* ordered Ge0.5625Si0.4375 [R3m], Al atom occupying a Ge lattice site (site 6 of 9), sublattice concentration 1/27: HSE06 calculated gap between filled and empty levels 0.000 eV
* Hg7Se3Te4 [Cm], Li atom occupying a Hg lattice site (site 6 of 7), sublattice concentration 1/21: HSE06 calculated gap between filled and empty levels 0.000 eV
* Pb4Sn4S7Se [Pm], Sb substituting for Sn (site 1 of 4), 1 in 8: HSE06 calculated gap between filled and empty levels 0.000 eV
* In4Al2P5As [Pmm2], Ti atom occupying an Al lattice site (site 1 of 2), sublattice concentration 1/4: PBEsol calculated gap between filled and empty levels 0.000 eV
* CaPtP [Pmc21], neutral P vacancy (site 2 of 2), 24-atom cell: LDA calculated gap between filled and empty levels 0.000 eV
* Y3Sc2In2N7 [R3m], neutral H in an interstitial position, supercell of 42 atoms: r2SCAN0 calculated gap between filled and empty levels 0.000 eV
* AgSn2As3 [Cc], Al atom occupying a Sn lattice site (site 2 of 2), sublattice concentration 1/12: HSE06 calculated gap between filled and empty levels 0.000 eV
* rock salt MgSe, P atom occupying a Mg lattice site, sublattice concentration 1/16: GW (G0W0 from HSE06) calculated gap between filled and empty levels 1.480 eV
* Mg2NiO3 [P-3m1], neutral O vacancy (next to 3 Mg and 3 Ni), 54-atom cell: HSE06 calculated gap between filled and empty levels 1.619 eV, net spin moment of the cell 18 μB, largest spin moment on one atom 1.731 μB
* LiCa2NTe [P4/mmm], neutral Te vacancy defect, supercell of 30 atoms: PBEsol calculated gap between filled and empty levels 0.140 eV
* CuMoO4-III, Se atom occupying a Cu lattice site, sublattice concentration 1/4: HISS (remark: not the ground state) calculated gap between filled and empty levels 1.339 eV, net spin moment of the cell 1 μB, largest spin moment on one atom 0.819 μB
* ordered Mg0.2Zn0.8S0.8Te0.2 [R3m], As atom occupying a S lattice site (site 3 of 4), sublattice concentration 1/16: HSE06 calculated gap between filled and empty levels 0.000 eV
* Sr2SnI6 [R-3m], In substituting for Sn, 1 in 4: DD-r2SCANH calculated gap between filled and empty levels 1.202 eV, largest spin moment on one atom 0.391 μB
* Pb2CdSnSe4 [P2/m], Cu atom occupying a Cd lattice site, sublattice concentration 1/4: SCAN+rVV10 calculated gap between filled and empty levels 0.000 eV
* Cd2OSe [Pnma]: PBEsol calculated gap between filled and empty levels 0.000 eV
* PbSe2 [I4/mcm], W atom occupying a Pb lattice site, sublattice concentration 1/8: HSE06 calculated gap between filled and empty levels 0.000 eV
* SnPt3S4Se4 [P3m1]: sX-LDA calculated gap between filled and empty levels 0.098 eV
* In3Ga3P4As2 [P1], Ge substituting for As (site 1 of 2), 1 in 6: PBEsol calculated gap between filled and empty levels 0.000 eV
* In4Al2P3As3 [P3m1], Si substituting for Al (site 1 of 2), 1 in 8: HSEsol calculated gap between filled and empty levels 0.000 eV
* ordered PbS0.375Se0.125Te0.5 [R-3m], neutral Te vacancy defect (site 2 of 2), supercell of 32 atoms: LDA calculated gap between filled and empty levels 0.000 eV
* Sb4Te3 [C2/m], Mo atom occupying a Sb lattice site (site 4 of 4), sublattice concentration 1/24: sX-LDA calculated gap between filled and empty levels 0.023 eV, net spin moment of the cell 2.987 μB, largest spin moment on one atom 2.773 μB
* InGaAlSb3 [Pm], neutral In-on-Ga antisite (site 1 of 2), 48-atom cell: LDA calculated gap between filled and empty levels 0.072 eV
* ReSTe [I-4m2], Co atom occupying a Re lattice site, sublattice concentration 1/8: HSE06 (remark: doubtful: the moment doesn't fit the electron count, so bands are partly filled on this k-mesh) calculated gap between filled and empty levels 0.000 eV, net spin moment of the cell 1 μB, largest spin moment on one atom 1.845 μB
* Cs2Ge3Te5 [C2/m], Tl atom occupying a Ge lattice site (6-fold site), sublattice concentration 1/9: PBEsol calculated gap between filled and empty levels 0.000 eV
* PbCdSn2Se4 [Pmmm], neutral Cd-on-Sn antisite, supercell of 32 atoms: BEEF-vdW calculated gap between filled and empty levels 0.000 eV
* ordered In0.4Al0.6P0.4As0.6 [Cm], neutral Al-on-P antisite (next to 4 Al), supercell of 30 atoms: mBEEF calculated gap between filled and empty levels 0.000 eV
* Ba2VPO7 [Cm], neutral O vacancy defect (site 1 of 5), supercell of 33 atoms: r2SCAN+rVV10 calculated gap between filled and empty levels 1.036 eV
* SnGe10Si [Cm]: LDA calculated gap between filled and empty levels 0.000 eV
* Pb3Sn2S4Se [C2], Bi atom occupying a Pb lattice site (site 3 of 3), sublattice concentration 1/15: LDA calculated gap between filled and empty levels 0.000 eV
* InGa5As3Sb3 [Pmm2], neutral As vacancy defect (site 3 of 3), supercell of 24 atoms: PBEsol calculated gap between filled and empty levels 0.000 eV
* NaMgSb [P4/nmm], Cd atom occupying a Na lattice site, with 12.5% cadmium: TM calculated gap between filled and empty levels 0.000 eV
* ordered InP0.5As0.25Sb0.25 [Cm], Si atom occupying a P lattice site (site 3 of 4), sublattice concentration 1/8: PBEsol calculated gap between filled and empty levels 0.000 eV